Calculated properties

TaSr2O4 (I4/mmm) / LDA / N(E) within ~0.2 eV of EF: 0.321 states/eV per atom